Task: estimate the LAK on r²SCAN geometries result for a Ga atom (bonded to 4 O; 2.34 Å from the defect) at interstitial H (charge +1; as a hydroxyl; nearest metals Ga at 2.3 Å, Ga at 2.4 Å, Ga at 2.6 Å, Zn at 2.6 Å and Ga at 3.1 Å) in amorphous oxide of Ga and Zn in the atomic ratio 5:1 (remark: such values missed their lab check; a learned potential made the glass).
Answer: quadrupole coupling C_Q of ⁷¹Ga 18.7 MHz

Task: estimate the LAK on r²SCAN geometries result for a Ga atom (bonded to 4 O; 3.72 Å from the defect) at interstitial H (charge -1; as a hydroxyl; nearest metals In at 2.4 Å, Ga at 2.5 Å, Ga at 2.7 Å, In at 2.8 Å and In at 2.8 Å) in amorphous indium gallium zinc oxide with an atomic ratio of In:Ga:Zn = 1:4:1 (remark: such values missed their lab check; a learned potential made the glass; metals trap two of the electrons, and in HSE06 such forms are almost never as stable as charge +1; includes a lasting rearrangement of the glass).
Answer: quadrupole coupling C_Q of ⁷¹Ga -12.3 MHz

Q: What does LAK on r²SCAN geometries give for a Ga atom (with a share of the trapped electrons; neighbours O at 1.91, 1.95 and 1.97 Å; nearest metal Ga at 2.50 Å; 1.67 Å from the defect) at an O vacancy holding one H (charge -1; as H on metal; the missing O was bonded to 3 Ga; nearest metals Ga at 1.7 Å, Ga at 1.9 Å, Ga at 2.1 Å, Ga at 3.1 Å and Ga at 3.3 Å) in amorphous Ga2O3 (remark: such values missed their lab check; a learned potential made the glass; metals trap two of the electrons; includes a lasting rearrangement of the glass)?
A: The quadrupole coupling C_Q of ⁷¹Ga is -28.3 MHz and the field-gradient asymmetry η is 0.54.

Q: What does LAK on r²SCAN geometries give for a Ga atom (bonded to 5 O at 1.82 to 1.96 Å) in amorphous oxide of In and Ga in the atomic ratio 1:5 (quenched structure 5, no defects) (remark: such values missed their lab check; a learned potential made the glass)?
A: The quadrupole coupling C_Q of ⁷¹Ga is 17.1 MHz.